{"compound": "oxygen-vacancy–nitrogen complex near the interface of an amorphous SiO₂ film on amorphous InGaZnO₄", "system": "2.2 Å into the a-InGaZnO₄ from interface 1", "method": "r2SCAN meta-GGA", "remark": "one site in one model; a lower structure may be missing; includes a wider rearrangement of the stack; not checked against measurements", "detachment energy of nitrogen as a free atom, with the charge state staying at +2 [eV]": 2.67, "E_bind of N (isolated-atom reference, positive = stable against loss of the atom), E_F at mid-gap of amorphous InGaZnO₄ [eV]": 2.67}
{"compound": "an O vacancy with added N near the interface of amorphous Al2O3 on amorphous InGaZnO4", "system": "6.4 Å into the amorphous InGaZnO4 from interface 1", "method": "HISS", "remark": "one site in one model; the defect moves or rebonds away from this site; a lower structure may be missing; includes a wider rearrangement of the stack; not checked against measurements", "detachment energy of nitrogen as a free atom, with the charge state staying at +2 [eV]": 2.77, "E_bind of N (isolated-atom reference, positive = stable against loss of the atom), E_F at mid-gap of amorphous InGaZnO₄ [eV]": 3.51}